Calculated properties

The ligand transfer F* + WCl6 → Cl* + WFCl5, which hands Cl to a top Li atom (originally bonded to 5 F) on LiF surface with (100) orientation (simulation cell with a 1.18 nm² cross-section parallel to the surface) was studied in r2SCAN+rVV10, where its Cl-Li distance at the transition state (a bond that the reaction forms) equals 2.65 Å, its W-F distance at the transition state (a bond that the reaction forms) equals 1.95 Å, its W-Cl distance at the transition state (a bond that the reaction breaks) equals 2.59 Å, its F-Li distance at the transition state (a bond that the reaction breaks, shortest of 5) equals 1.82 Å, its F-Li distance at the transition state (a bond that the reaction breaks, longest of 5) equals 3.99 Å and its lower bound on the transition state's imaginary frequency equals 26 cm-1.